Simulation summary

| formula | space group | functional | least pitch of two waveguides at 450 nm [nm] |
|---|---|---|---|
| orthorhombic Be₂AlPSe₂ | Cmc2₁ | MPB, on r²SCAN with the gap of HSE06 | 474 |
| trigonal PbBi₂MgTi₂O₉ | P3c1 | MPB, on r²SCAN with the gap of HSE06 | 514 |
| monoclinic Li₃Ba₂NbN₄ | C2/c | MPB, on r²SCAN with the gap of HSE06 | 506 |
| triclinic MgTi₄O₉ | P1̄ | MPB, on r²SCAN with the gap of HSE06 | 546 |